{"formula": "interstitial O in amorphous In-Ga-Zn oxide (In:Ga:Zn = 1:1:2)", "case": "charge -2, as an oxide ion, with O bonded to Ga at 1.96 Å, Zn at 1.96 Å, In at 2.10 Å, Zn at 2.37 Å", "xc": "r²SCAN", "remark": "a learned potential made the glass", "highest local vibrational mode frequency of the defect (harmonic, frozen host) [cm^-1]": 546, "net atomic charge of that O from Bader analysis [e]": -1.30}
{"formula": "interstitial chlorine in low-density amorphous InGaZnO4 (5.53 g/cm³)", "case": "charge -1, as a chloride ion, with Cl bonded to Ga at 2.37 Å, Zn at 2.43 Å", "xc": "r²SCAN", "remark": "a learned potential made the glass", "highest local vibrational mode frequency of the defect (harmonic, frozen host) [cm^-1]": 268, "net atomic charge of that Cl from Bader analysis [e]": -0.64}
{"formula": "substitutional F on the O site in amorphous In-Ga-O (In:Ga = 3:1)", "case": "charge -1, as a fluoride ion, with two electrons trapped near it, with F bonded to In at 2.24 Å, In at 2.31 Å, In at 2.31 Å, In at 2.40 Å", "xc": "r²SCAN", "remark": "a learned potential made the glass; in a larger cell the conduction band may take its electrons", "highest local vibrational mode frequency of the defect (harmonic, frozen host) [cm^-1]": 318, "net atomic charge of that F from Bader analysis [e]": -0.82}